Calculated properties

reaction Ru(dmpd)2* → Ru(CH3C(CH)CHC(CH2)CH3)(dmpd)* + H* on Ru(0001) precovered with 0.6 dmpd per nm², 1.59 nm² cell, dmpd: 2,4-dimethylpentadienyl; rev-vdW-DF2; C-H distance in the transition state (breaking bond) 1.54 Å; magnitude of the transition state's imaginary frequency (rigid slab) 774 cm-1; net Bader charge on the adsorbate in the transition state -0.34 e; zero-point correction to the forward barrier -0.14 eV
chd* → cyclo[CH<sub>2</sub>CHCHCHCHCH]* + H* on the (110) facet of Mo precovered with 8.0 Cl per square nanometre, 1.12 nm² cell, chd: 1,3-cyclohexadiene; rev-vdW-DF2 (remark: the barrier may be too low, as DFT didn't follow the whole path); C-H distance in the transition state (breaking bond) 1.72 Å; magnitude of the transition state's imaginary frequency (rigid slab) 1075 cm-1; net Bader charge on the adsorbate in the transition state 0.00 e; zero-point correction to the forward barrier -0.19 eV
reaction Rh(EtCp)(chd)* → Rh(cyclo[CH2CHCHCHCHCH])(EtCp)* + H* on Rh(100), chd: 1,3-cyclohexadiene; rev-vdW-DF2 (remark: a lower path, on which other bonds change too, may exist); C-H distance in the transition state (breaking bond) 1.42 Å; magnitude of the transition state's imaginary frequency (rigid slab) 749 cm-1; net Bader charge on the adsorbate in the transition state 0.07 e; zero-point correction to the forward barrier -0.12 eV
the reaction CH3CH2CH2C* → CH3CH2CHC* + H* on Ni/Si-terminated NiSi(010) (axes b < a < c); rev-vdW-DF2; C-H distance in the transition state (breaking bond) 1.53 Å; magnitude of the transition state's imaginary frequency (rigid slab) 859 cm-1; net Bader charge on the adsorbate in the transition state -1.44 e; zero-point correction to the forward barrier -0.15 eV
the reaction Mo(C6H6)2* → Mo(cyclo[CCHCHCHCHCH])(C6H6)* + H* on Si-terminated tetragonal MoSi2(112) precovered with 3.6 N(CH3)2 per nm², 1.65 nm² cell; rev-vdW-DF2 (remark: the surface itself rearranges); C-H distance in the transition state (breaking bond) 1.30 Å; magnitude of the transition state's imaginary frequency (rigid slab) 582 cm-1; net Bader charge on the adsorbate in the transition state -0.48 e; zero-point correction to the forward barrier -0.18 eV